Computed values

GGA-PBEsol run on half-Heusler VRuSb(110) slab, 6.3 Å slab finished: γ_surf = 1.95 J/m²
PET-OMat-S (machine-learned potential) run on YNiGa2 (space group Cmcm), (001) surface, 6.6 Å film finished: γ_surf = 1.32 J/m²